Computed values

According to r²SCAN, a Zn atom (bonded to 4 O; to 3 O without the defect; 3.43 Å from the defect) at an O vacancy holding one H (charge -1; as H on metal; the missing O was bonded to 2 In and 1 Ga; nearest metals Zn at 1.7 Å, In at 2.0 Å, In at 2.5 Å, Zn at 3.0 Å and Ga at 3.5 Å) in InGaZnO4 quenched into the amorphous state at 270 K ps⁻¹ (remark: such values missed their lab check; a learned potential made the glass; it may ionize in a larger cell; metals trap two of the electrons, and in HSE06 such forms are almost never as stable as charge +1) has a ⁶⁷Zn NQCC (C_Q) of -24.1 MHz and an asymmetry parameter η of the electric field gradient tensor of 0.75.